1. TaPd2Au [Pmmm]: r²SCAN states at Fermi level with spin-orbit coupling 0.54 per eV per atom